DFT results

Ti2CrCo (P4/mmm) by MACE-MPA-0 (machine-learned potential) => formation energy -0.22 eV per atom
CsSnBi(10-10) slab (P6_3mc), 7.9 Å film by r2SCAN meta-GGA => mean distance to the nearest neighbour 3.271 Å, distance between the film's outermost nuclei 7.520 Å, shortest distance between two atoms 2.920 Å
Y2Rh3Ge (R-3m), Ca substituting for Y, 1 in 8 by rMS-RPBEl (remark: doubtful: it includes the strain energy of another functional's geometry) => substitution energy 0.98 eV
NbCrTe5(010) slab (P2_1/m), 5.7 Å film by r2SCAN meta-GGA => net magnetic moment 0.43 μB per atom
Cr4Fe5 (I4/mmm), Co substituting for Cr, 1 in 12 by r2SCAN+rVV10 (remark: doubtful) => density of states within about 0.4 eV of the Fermi level 0.596 states/eV per atom, spin polarisation near the Fermi level -0.43 %, net spin moment of the cell 37.2 μB, largest spin moment on one atom 2.765 μB
Mg2Cd4S4TeSe (Cm) by r2SCAN-L => hole mass (harmonic mean over directions) 0.458 m_e, energy of mixing from MgCd2S2Te and MgCd2S2Se in the Imm2 structure 2.468 meV/atom
TiSe2 (P6_3/mmc), two-dimensional (2D) nanosheet, 2 layers by rev-vdW-DF2 (remark: doubtful) => work function 5.82 eV
Ba4Ga3Ge (Pmm2), neutral gallium vacancy (site 2 of 3), 32-atom cell by DFT (PBEsol) => density of states within about 0.4 eV of the Fermi level 0.915 states/eV per atom
CrTi2MoN4 (P3m1), (11-20) surface, 5.6 Å film by HISS => largest spin moment on one atom 2.661 μB
FeCoPt (P-6m2), (11-20) surface, 10.2 Å film by r2SCAN meta-GGA => mean distance to the nearest neighbour 2.449 Å, distance between the film's outermost nuclei 8.322 Å, shortest distance between two atoms 2.357 Å
MnIr4 (I4/m) by OFR2 (remark: not the ground state) => density of states within about 0.2 eV of the Fermi level 0.884 states/eV per atom, spin polarisation near the Fermi level 31.64 %, largest spin moment on one atom 3.184 μB
HfTaNiSi2 (C2/m) by PET-OMat-S (machine-learned potential) => shear modulus (Hill average) 105.6 GPa, Young's modulus (Hill average) 266.1 GPa, Poisson's ratio (Hill average) 0.260, longitudinal speed of sound in a polycrystal 5.546 km/s, transverse speed of sound in a polycrystal 3.157 km/s, elastic Debye temperature 424.9 K
Na3CrO4, (100) slab, about 10 Å thick (on the ordered crystal's own axes), with Se for the outermost O by HSE06 hybrid DFT => ionization potential 5.98 eV
LiFeO3 (R-3), Co substituting for Fe, 1 in 8 by r2SCAN meta-GGA => computed widest gap near the Fermi level 0.590 eV, computed gap between filled and empty levels 0.590 eV
CaMgY2 (P4mm), neutral yttrium vacancy (next to 4 Ca and 8 Y), 32-atom cell, from the pure elements by PET-OMat-S (machine-learned potential) => formation energy 1.58 eV
NaAuC2 (P4/mmm) by PET-OMat-S (machine-learned potential) => bulk modulus 49 GPa